pristine Ru(0001), C atom (in C2H6Pt; bonded to 3 H and Pt; one of 2 alike) of reacted Pt(MeCp)Me3 (split into C2H6Pt (on Ru), C6H7 (on Ru) and CH3 (on Ru)), adsorbed at an areal density of 0.99/nm² by PBEsol ΔSCF on r2SCAN+rVV10 geometries (remark: its lab check passed, but had no case like this; other products may be lower) → C 1s BE (vs. E_F, one-point calibration to experiment) 283.39 eV
α-cristobalite SiO₂(101) surface with 4.9 single silanol groups per nm², C atom (in C6H20GeHfN3O3; bonded to 3 H and N; one of 6 alike) of the adsorbed product of the step Ge-O-H* + Hf(NMe2)4 → Ge-O-Hf(NMe2)3* + HNMe2 (earlier: GeCl4 binds at O-H and loses Cl as HCl, then H2O replaces the grafted group's Cl with OH, releasing HCl (three times)), adsorbed at an areal density of 0.61/nm² by r2SCAN ΔSCF on r2SCAN+rVV10 geometries (remark: its lab check passed, but had no case like this; the product may have lower forms) → carbon 1s ionisation energy referred to the adsorbate-free surface's vacuum level after calibration against a single measured line 290.60 eV
pristine surface of amorphous InGaZnO₄, C atom (in C2H5S; bonded to 2 H, C and S) of reacted EtSH (split into C2H5S (on Zn) and H (on O)), adsorbed at an areal density of 0.86/nm² by HSE06 ΔSCF on r2SCAN+rVV10 geometries (remark: its lab check passed, but had no case like this; one small patch, and a learned potential made the glass; other products may be lower) → carbon 1s ionisation energy referred to the adsorbate-free surface's vacuum level after calibration against a single measured line 291.17 eV
0.25 ML O(fcc)/Ir(111)-(2×2), C atom (bonded to H, 2 C and Ru, and to Ir of the surface) of intact adsorbed Ru(EtCp)2, adsorbed at an areal density of 0.98/nm² by RPBE ΔSCF on r2SCAN+rVV10 geometries (remark: its lab check passed, but had no case like this; partly dissociated, with a bond stretched by over 18%) → C 1s BE (vs. E_F, one-point calibration to experiment) 284.97 eV
bare CoSi2(111), ending in a Si-Co-Si trilayer, C atom (in C6H16NSi; bonded to H, N and 2 C; one of 2 alike) of reacted SiH3(NiPr2) (split into C6H16NSi (on Co and Si) and H (on Co and Si)), coverage 0.91 per nm² by PBEsol ΔSCF on r2SCAN+rVV10 geometries (remark: its lab check passed, but had no case like this; other products may be lower) → C 1s BE (vs. E_F, one-point calibration to experiment) 285.49 eV
pristine W(110), C atom (in C8H10O2Ru; bonded to 3 C and Ru; one of 2 alike) of the adsorbed product of the step Ru(dmbd)(CO)3 → Ru(dmbd)(CO)2* + CO* (dmbd = 2,3-dimethylbutadiene), adsorbed at an areal density of 0.88/nm² by RPBE ΔSCF on r2SCAN+rVV10 geometries (remark: its lab check passed, but had no case like this; the product may have lower forms; a charge-transfer final state, so the main line may lie higher) → C 1s BE (vs. E_F, one-point calibration to experiment) 284.37 eV
bare Mo(110), C atom (bonded to N and 2 C, and to Mo of the surface; C-N 1.40 Å, C-C 1.41 to 1.45 Å, C-surface Mo 2.19 Å) of intact adsorbed benzotriazole, coverage 0.89 per nm² by r2SCAN ΔSCF on r2SCAN+rVV10 geometries (remark: its lab check passed, but had no case like this) → C 1s BE (vs. E_F, one-point calibration to experiment) 285.42 eV
clean InP(110) slab, C atom (bonded to O and 2 C; one of 2 alike) of intact adsorbed acetylacetone (enol), adsorbed at an areal density of 0.68/nm² by HSE06 ΔSCF on r2SCAN+rVV10 geometries (remark: its lab check passed, but had no case like this; less sure, as electrons probably drifted into a level that the hole pulls down) → carbon 1s ionisation energy referred to the adsorbate-free surface's vacuum level after calibration against a single measured line 292.23 eV
hydroxylated monoclinic ZrO2(-111), with 4.5 bridging OH per nm², C atom (in C11H24HfN3; bonded to 3 H and N; one of 6 alike) of reacted HfCp(NMe2)3 (turned into C11H24HfN3 (with H from the slab, on O)), coverage 0.75 per nm² by r2SCAN ΔSCF on r2SCAN+rVV10 geometries (remark: its lab check passed, but had no case like this; other products may be lower) → carbon 1s ionisation energy referred to the adsorbate-free surface's vacuum level after calibration against a single measured line 290.05 eV
pristine C54 TiSi₂(001), C atom (bonded to O, and to 2 Si and Ti of the surface) of intact adsorbed CO, adsorbed at an areal density of 0.64/nm² by PBEsol ΔSCF on r2SCAN+rVV10 geometries (remark: its lab check passed, but had no case like this; the thin slab distorts; the surface is metastable, as it has a lower form) → C 1s BE (vs. E_F, one-point calibration to experiment) 284.21 eV
clean AlN(101̄0) slab, C atom (bonded to 3 H and In, and to Al of the surface; one of 2 alike) of intact adsorbed InMe3, adsorbed at an areal density of 1.08/nm² by r2SCAN ΔSCF on r2SCAN+rVV10 geometries (remark: its lab check passed, but had no case like this; partly dissociated, with a bond stretched by over 18%; at best metastable, as a reacted form is lower) → carbon 1s ionisation energy referred to the adsorbate-free surface's vacuum level after calibration against a single measured line 288.63 eV
clean NiAl(110) slab, C atom (bonded to 3 H and Si; one of 3 alike) of intact adsorbed SiMe3F, adsorbed at an areal density of 1.08/nm² by r2SCAN ΔSCF on r2SCAN+rVV10 geometries (remark: its lab check passed, but had no case like this; the hole is probably overscreened in this small cell) → C 1s BE (vs. E_F, one-point calibration to experiment) 284.89 eV
clean Si(100)-p(2×2) surface with asymmetric dimers, C atom (bonded to 3 H and Si; one of 6 alike) of intact adsorbed SiMe3(NHSiMe3), adsorbed at an areal density of 0.85/nm² by PBEsol ΔSCF on r2SCAN+rVV10 geometries (remark: its lab check passed, but had no case like this; at best metastable, as a reacted form is lower) → carbon 1s ionisation energy referred to the adsorbate-free surface's vacuum level after calibration against a single measured line 289.32 eV
pristine Co(0001), C atom (bonded to 3 H and O) of intact adsorbed MeOH, adsorbed at an areal density of 1.19/nm² by RPBE ΔSCF on r2SCAN+rVV10 geometries → C 1s BE (vs. E_F, one-point calibration to experiment) 286.32 eV
pristine Rh(111), C atom (bonded to H and 2 O) of intact adsorbed HCOOH, adsorbed at an areal density of 1.01/nm² by r2SCAN ΔSCF on r2SCAN+rVV10 geometries (remark: at best metastable, as a reacted form is lower) → C 1s BE (vs. E_F, one-point calibration to experiment) 287.52 eV
clean RuAl(110) slab, C atom (bonded to 3 H and C; one of 2 alike) of intact adsorbed HNEt2, adsorbed at an areal density of 1.00/nm² by r2SCAN ΔSCF on r2SCAN+rVV10 geometries (remark: its lab check passed, but had no case like this) → C 1s BE (vs. E_F, one-point calibration to experiment) 284.94 eV
amorphous Al₂O₃ bearing 7.2 OH groups per square nanometer, C atom (bonded to 3 H and S) of intact adsorbed MeSH, adsorbed at an areal density of 0.90/nm² by r2SCAN ΔSCF on r2SCAN+rVV10 geometries (remark: its lab check passed, but had no case like this; one small patch, and a learned potential made the glass; the surface is metastable, as it has a lower form) → carbon 1s ionisation energy referred to the adsorbate-free surface's vacuum level after calibration against a single measured line 291.09 eV
gaseous fluoromethane (CH3F), C atom (bonded to 3 H and F), free molecule by RPBE ΔSCF on r2SCAN+rVV10 geometries → C 1s core-electron binding energy (CEBE) relative to vacuum after calibration to a single measured line 293.50 eV, C 1s binding energy shift relative to C bonded to 4 H in gas-phase CH₄ 2.66 eV
hydroxylated monoclinic HfO2(-111), with 2.3 terminal OH and 2.3 bridging OH per nm², C atom (in C8H8O2Ru; bonded to H, 2 C and Ru; one of 4 alike) of the adsorbed product of the step Ru(chd)(CO)3 → Ru(chd)(CO)2* + CO (chd = 1,3-cyclohexadiene), coverage 0.76 per nm² by HSE06 ΔSCF on r2SCAN+rVV10 geometries (remark: its lab check passed, but had no case like this; the product may have lower forms) → carbon 1s ionisation energy referred to the adsorbate-free surface's vacuum level after calibration against a single measured line 289.33 eV
pristine Al(111), C atom (bonded to 3 H and O) of intact adsorbed MeOH, adsorbed at an areal density of 0.91/nm² by PBEsol ΔSCF on r2SCAN+rVV10 geometries (remark: its lab check passed, but had no case like this) → C 1s BE (vs. E_F, one-point calibration to experiment) 287.02 eV
bare β-Si₃N₄ (0001) surface, C atom (bonded to 3 H and Al) of intact adsorbed AlMe3, adsorbed at an areal density of 0.67/nm² by PBEsol ΔSCF on r2SCAN+rVV10 geometries (remark: its lab check passed, but had no case like this; the surface is metastable, as it has a lower form; at best metastable, as a reacted form is lower) → carbon 1s ionisation energy referred to the adsorbate-free surface's vacuum level after calibration against a single measured line 290.38 eV
hydroxylated anatase TiO₂ (001) facet with 4.7 singly coordinated OH groups per nm², C atom (bonded to 3 H and Si; one of 3 alike) of intact adsorbed SiMe3(NMe2), adsorbed at an areal density of 0.78/nm² by r2SCAN ΔSCF on r2SCAN+rVV10 geometries (remark: its lab check passed, but had no case like this; the real surface's full reconstruction is left out; at best metastable, as a reacted form is lower) → carbon 1s ionisation energy referred to the adsorbate-free surface's vacuum level after calibration against a single measured line 289.30 eV
TiN(111) with a complete O monolayer at the would-be N positions and 1/3 ML of H bound to O, C atom (bonded to O and 2 C, and to Ti of the surface) of intact adsorbed hexafluoroacetylacetone (enol), adsorbed at an areal density of 1.08/nm² by r2SCAN ΔSCF on r2SCAN+rVV10 geometries (remark: its lab check passed, but had no case like this; an idealized termination; a bond of the surface opens) → C 1s BE (vs. E_F, one-point calibration to experiment) 285.67 eV
clean MgO(100) slab, C atom (bonded to 3 H and C; one of 4 alike) of intact adsorbed SiH3(NiPr2), adsorbed at an areal density of 0.71/nm² by PBEsol ΔSCF on r2SCAN+rVV10 geometries (remark: its lab check passed, but had no case like this) → carbon 1s ionisation energy referred to the adsorbate-free surface's vacuum level after calibration against a single measured line 289.20 eV